- monoclinic ordered ZnSn$_{0.5}$Ge$_{0.5}$N$_{2}$ (Pc, monoclinic), temperature: 300, mass of: Ge, mass: 118.7: Boltzmann equation in the hybrid HSE06, with Ge's mass set to 118.7 off-diagonal share of the phonon thermal conductivity at 300 K in an HSE06 BTE calculation with the mass of one atomic species changed 0.40 %, HSE06-BTE ratio of four-phonon to total scattering for heat-conducting modes at T = 300 K, with the mass of one atomic species altered 3.8 %, median mean free path for heat conduction at 300 K from the phonon Boltzmann equation with HSE06 and a modified mass for one element 363.9 nm, HSE06 phonon BTE thermal conductivity in the a direction at 300 K with a modified mass for one atomic species 45.00 W/m·K, lattice thermal conductivity along the b axis at 300 K from the Boltzmann transport equation in HSE06 with the atomic mass of one element changed 45.82 W/m·K, c-axis κ$_{L}$ at 300 K (HSE06, phonon BTE, one element's mass modified) 51.01 W/m·K
- rhombohedral ordered Hg$_{0.5}$Cd$_{0.5}$Se$_{0.5}$S$_{0.5}$ (R3m, rhombohedral), temperature: 300, mass of: Hg, mass: 112.4: Boltzmann equation in the hybrid HSE06, with Hg's mass set to 112.4 off-diagonal share of the phonon thermal conductivity at 300 K in an HSE06 BTE calculation with the mass of one atomic species changed 2.96 %, HSE06-BTE ratio of four-phonon to total scattering for heat-conducting modes at T = 300 K, with the mass of one atomic species altered 40.9 %, median mean free path for heat conduction at 300 K from the phonon Boltzmann equation with HSE06 and a modified mass for one element 49.4 nm, HSE06 phonon BTE thermal conductivity in the a direction at 300 K with a modified mass for one atomic species 2.82 W/m·K, lattice thermal conductivity along the b axis at 300 K from the Boltzmann transport equation in HSE06 with the atomic mass of one element changed 2.82 W/m·K, c-axis κ$_{L}$ at 300 K (HSE06, phonon BTE, one element's mass modified) 2.56 W/m·K
- orthorhombic indium titanate (In$_{2}$TiO$_{5}$) (Pnma, orthorhombic), temperature: 300, mass of: Ti, mass: 178.5: Boltzmann equation in the hybrid HSE06, with Ti's mass set to 178.5 off-diagonal share of the phonon thermal conductivity at 300 K in an HSE06 BTE calculation with the mass of one atomic species changed 15.30 %, HSE06-BTE ratio of four-phonon to total scattering for heat-conducting modes at T = 300 K, with the mass of one atomic species altered 7.7 %, median mean free path for heat conduction at 300 K from the phonon Boltzmann equation with HSE06 and a modified mass for one element 42.0 nm, HSE06 phonon BTE thermal conductivity in the a direction at 300 K with a modified mass for one atomic species 4.16 W/m·K, lattice thermal conductivity along the b axis at 300 K from the Boltzmann transport equation in HSE06 with the atomic mass of one element changed 5.42 W/m·K, c-axis κ$_{L}$ at 300 K (HSE06, phonon BTE, one element's mass modified) 3.73 W/m·K
- orthorhombic HgCd$_{2}$S$_{3}$ (Imm2, orthorhombic), temperature: 300, mass of: Hg, mass: 112.4: Boltzmann equation in the hybrid HSE06, with Hg's mass set to 112.4 off-diagonal share of the phonon thermal conductivity at 300 K in an HSE06 BTE calculation with the mass of one atomic species changed 2.52 %, HSE06-BTE ratio of four-phonon to total scattering for heat-conducting modes at T = 300 K, with the mass of one atomic species altered 38.3 %, median mean free path for heat conduction at 300 K from the phonon Boltzmann equation with HSE06 and a modified mass for one element 75.0 nm, HSE06 phonon BTE thermal conductivity in the a direction at 300 K with a modified mass for one atomic species 4.95 W/m·K, lattice thermal conductivity along the b axis at 300 K from the Boltzmann transport equation in HSE06 with the atomic mass of one element changed 4.68 W/m·K, c-axis κ$_{L}$ at 300 K (HSE06, phonon BTE, one element's mass modified) 4.98 W/m·K
- chalcopyrite MgSiAs2 (I-42d), temperature: 300, mass of: As, mass: 31.0: Boltzmann equation in the hybrid HSE06, with As's mass set to 31 off-diagonal share of the phonon thermal conductivity at 300 K in an HSE06 BTE calculation with the mass of one atomic species changed 0.99 %, HSE06-BTE ratio of four-phonon to total scattering for heat-conducting modes at T = 300 K, with the mass of one atomic species altered 8.5 %, median mean free path for heat conduction at 300 K from the phonon Boltzmann equation with HSE06 and a modified mass for one element 185.9 nm, HSE06 phonon BTE thermal conductivity in the a direction at 300 K with a modified mass for one atomic species 21.40 W/m·K, lattice thermal conductivity along the b axis at 300 K from the Boltzmann transport equation in HSE06 with the atomic mass of one element changed 21.40 W/m·K, c-axis κ$_{L}$ at 300 K (HSE06, phonon BTE, one element's mass modified) 21.25 W/m·K
- tetragonal BeCdGe$_{2}$P$_{4}$ (I-4, tetragonal), temperature: 300, mass of: Be, mass: 112.4: Boltzmann equation in the hybrid HSE06, with Be's mass set to 112.4 off-diagonal share of the phonon thermal conductivity at 300 K in an HSE06 BTE calculation with the mass of one atomic species changed 0.28 %, HSE06-BTE ratio of four-phonon to total scattering for heat-conducting modes at T = 300 K, with the mass of one atomic species altered 7.2 %, median mean free path for heat conduction at 300 K from the phonon Boltzmann equation with HSE06 and a modified mass for one element 279.0 nm, HSE06 phonon BTE thermal conductivity in the a direction at 300 K with a modified mass for one atomic species 21.35 W/m·K, lattice thermal conductivity along the b axis at 300 K from the Boltzmann transport equation in HSE06 with the atomic mass of one element changed 21.35 W/m·K, c-axis κ$_{L}$ at 300 K (HSE06, phonon BTE, one element's mass modified) 19.97 W/m·K
- cubic CuCo$_{4}$GaSe$_{8}$ (F-43m, cubic), temperature: 300, mass of: Ga, mass: 114.8: Boltzmann equation in the hybrid HSE06, with Ga's mass set to 114.8 off-diagonal share of the phonon thermal conductivity at 300 K in an HSE06 BTE calculation with the mass of one atomic species changed 1.72 %, HSE06-BTE ratio of four-phonon to total scattering for heat-conducting modes at T = 300 K, with the mass of one atomic species altered 4.5 %, median mean free path for heat conduction at 300 K from the phonon Boltzmann equation with HSE06 and a modified mass for one element 142.1 nm, HSE06 phonon BTE thermal conductivity in the a direction at 300 K with a modified mass for one atomic species 13.49 W/m·K, lattice thermal conductivity along the b axis at 300 K from the Boltzmann transport equation in HSE06 with the atomic mass of one element changed 13.49 W/m·K, c-axis κ$_{L}$ at 300 K (HSE06, phonon BTE, one element's mass modified) 13.49 W/m·K
- hexagonal Ba$_{3}$(BO$_{3}$)As (P6$_{3}$/mmc, hexagonal), temperature: 300, mass of: Ba, mass: 40.0: Boltzmann equation in the hybrid HSE06, with Ba's mass set to 40 off-diagonal share of the phonon thermal conductivity at 300 K in an HSE06 BTE calculation with the mass of one atomic species changed 12.54 %, HSE06-BTE ratio of four-phonon to total scattering for heat-conducting modes at T = 300 K, with the mass of one atomic species altered 13.8 %, median mean free path for heat conduction at 300 K from the phonon Boltzmann equation with HSE06 and a modified mass for one element 12.3 nm, HSE06 phonon BTE thermal conductivity in the a direction at 300 K with a modified mass for one atomic species 2.08 W/m·K, lattice thermal conductivity along the b axis at 300 K from the Boltzmann transport equation in HSE06 with the atomic mass of one element changed 2.08 W/m·K, c-axis κ$_{L}$ at 300 K (HSE06, phonon BTE, one element's mass modified) 1.65 W/m·K